Calculated properties

Within the study of a defect (r²SCAN, against HSE06's band edges), the Ga_{i} defect in rhombohedral ZnIn4P4S (R3m) is found to have a defect's formation energy in mid-gap, under the growth that favours it of 1.63 eV and an interstitial's formation energy in mid-gap, from its element of 1.34 eV.
Within r²SCAN, BiMg2O4 (P2221) is found to have an energy of formation of -2.1 eV/atom.